Within r2SCAN, an In atom (with a share of the trapped electrons; neighbours O at 2.04, 2.12, 2.16, 2.29 and 2.52 Å; nearest metal In at 2.85 Å; 4.98 Å from the defect) at interstitial H (charge -1; as a hydroxyl; nearest metals Ga at 2.7 Å, In at 2.8 Å, In at 2.8 Å, Zn at 2.9 Å and In at 2.9 Å) in amorphous InGaZnO4 (remark: such values missed their lab check, which had only other elements; a learned potential made the glass; it may ionize in a larger cell; metals trap two of the electrons, and in HSE06 such forms are almost never as stable as charge +1) is found to have a ¹¹⁵In quadrupolar coupling constant C_Q of -250 MHz and a quadrupole asymmetry parameter η of 0.30.